| formula | case | method | remark | average bond length d of OH with 2 cation neighbors on the lower-vacuum-level side [Å] | average Bader charge q(OH) at sites with 2 nearest-neighbour cations on the face of lower vacuum level [e] | average bond length d of H2O with 1 cation neighbor on the lower-vacuum-level side [Å] | average partial charge (Bader) on H2O attached to 1 cation on the face where the vacuum level is lower [e] |
|---|---|---|---|---|---|---|---|
| a free-standing (011) film of 8 cation layers cut from non-polar orthorhombic (Pbcn) Hf0.5Zr0.5O2 | indexed on a 4.9 × 5.7 × 5.2 Å cell, Hf and Zr in alternate planes, with 3 H2O taken up on each face per 38 Å² cell | r²SCAN+rVV10 | not checked against measurements; sensitive to the arrangement of H | 2.16 | -0.70 | 2.28 | 0.00 |